| Formula | Space group | Case | Method | Remark | Result | expt. |
|---|---|---|---|---|---|---|
| Cd4S3Se | I4/mmm | -2% uniaxial strain along [100] | HISS | - | theoretical lowest direct band-gap energy E_dir 2.253 eV; strain energy per atom 2.837 meV atom⁻¹; uniaxial stress (+ tensile, − compressive) -2.253 GPa | - |
| cubic CdSe₄Zn₃ | #215 | on the lattice of MgZn3Se4 | r²SCAN | - | average distance from each atom to its closest neighbor 2.466 Å; average distance from the Cd site to its 4 nearest neighbors 2.600 Å | - |
| trigonal NaRhS₂ | #164 | - | PBEsol | - | B_0 74 GPa | - |
| Sn3NbGa2N2 | P3m1 | - | PBEsol | - | cell volume per atom 19 Å³ per atom | - |
| trigonal CaCl₆LaNa | #143 | - | PBEsol | without LO-TO splitting | maximum zone-center phonon frequency (no LO-TO splitting) 237 cm⁻¹ | - |
| monoclinic GeRu₁₀Si | #12 | - | PBEsol | - | density of electronic states g(E) within roughly 0.4 eV on either side of the Fermi level 1.044 states/eV per atom; shear modulus (VRH average) 87.35 GPa; E_VRH 238.3 GPa; ω_max(Γ) of the simulation cell 264.4 cm⁻¹; VRH Poisson's ratio 0.364; polycrystalline longitudinal sound velocity 5.971 km s⁻¹ | - |
| orthorhombic CGe₃PbSi₃ | #38 | +1.5% biaxial strain in the (010) plane | HSE12s | - | theoretical band gap 0.0 eV | - |
| Li2Ag2TiS4 | I-42m | - | r²SCAN | doubtful | effective mass of electrons 2.06 mₑ | - |
| Si2Se2SO | C2 | - | MACE-MPA-0+D3(BJ) (machine-learned potential) | - | cell volume per atom 22 Å³ per atom | - |
| tetragonal AlAsIn₂P₂ | #119 | +1.6% biaxial strain in the (001) plane, other dimensions held | r²SCAN | - | theoretical lowest direct band-gap energy E_dir 1.199 eV | - |
| tetragonal Co₂IrNb | #123 | +1.6% biaxial strain in the (110) plane, other dimensions held | PET-OMat-S (machine-learned potential) | - | strain energy per atom 11.60 meV atom⁻¹; average of the two in-plane principal stresses (tension taken as positive) 8.511 GPa | - |
| tungstenite (tungsten(IV) sulfide) | #194 | -0.75% biaxial strain in the (0001) plane | PBEsol on HSE06 bands + spin-orbit coupling | - | μ_n (directional avg., T = 300 K) 249.7 cm² V⁻¹ s⁻¹; mean μ_e in the strained plane at 300 K 247.1 cm² V⁻¹ s⁻¹; electron mobility perpendicular to the strained plane at 300 K 254.9 cm² V⁻¹ s⁻¹; orientation-averaged mobility of holes at 300 K 742.7 cm² V⁻¹ s⁻¹; μ_h (strain-plane average, 300 K) 836.4 cm² V⁻¹ s⁻¹; hole drift mobility perpendicular to the plane of strain (T = 300 K) 555.4 cm² V⁻¹ s⁻¹ | - |
| orthorhombic Ca₂SnO₄ (dicalcium stannate) | #55 | at 3 GPa | r²SCAN | without LO-TO splitting | maximum zone-center phonon frequency (no LO-TO splitting) 635 cm⁻¹ | - |
| YVO4 | I41/a | on the lattice of ScVO4 | HSE06 | - | theoretical lowest direct band-gap energy E_dir 4.458 eV | unstrained YVO4 (I41/amd): band gap 3.5 eV |
| cubic SiZn₂ | #225 | - | PBEsol | - | density of electronic states g(E) within roughly 0.2 eV on either side of the Fermi level 0.215 states/eV per atom; mean magnitude of the group velocity on the Fermi surface 10.13 10⁵ m/s; shear modulus (VRH average) 24.56 GPa; E_VRH 67.20 GPa; single-crystal elastic constant C11 107.6 GPa; single-crystal elastic constant C12 73.22 GPa | - |
| antiperovskite Ca₃OSn | #221 | +0.75% biaxial strain in the (111) plane | rev-vdW-DF2 | - | frequency of the lowest Γ-point optical mode (negative values denote imaginary frequencies) 109.1 cm⁻¹ | - |
| monoclinic PtRu₂ | #15 | - | r2SCAN+rVV10 | - | cell volume per atom 14 Å³ per atom | - |
| rutile vanadium(IV) oxide | #136 | - | LDA | - | density of electronic states g(E) within roughly 0.2 eV on either side of the Fermi level 0.624 states/eV per atom; spin polarization P close to the Fermi level 59.59 %; largest atomic spin magnetic moment 0.745 Bohr magnetons | - |
| Ga4AlBN6 | R3 | at 8 GPa | r²SCAN | - | theoretical lowest direct band-gap energy E_dir 3.440 eV | - |
| rhombohedral CsIrSe₂ | #160 | - | PBEsol | without LO-TO splitting | maximum zone-center phonon frequency (no LO-TO splitting) 217 cm⁻¹ | - |
| hexagonal AsK₂PZn₂ | #187 | - | WC | - | directionally averaged hole effective mass (harmonic mean) 0.128 mₑ | - |
| orthorhombic AlTa₇ | #65 | - | BLYP | doubtful: the average over energy may be far from the value at the Fermi level itself, and can even change the other way | density of electronic states g(E) within roughly 0.2 eV on either side of the Fermi level 1.048 states/eV per atom | - |
| monoclinic CrF₄ (chromium(IV) fluoride) | #14 | - | r2SCAN+rVV10 | - | net magnetization 0.4 μB per atom | - |
| Re7Os | P-6m2 | - | WC | doubtful: it includes the strain energy of another functional's geometry | enthalpy of formation 0.0 eV atom⁻¹ | - |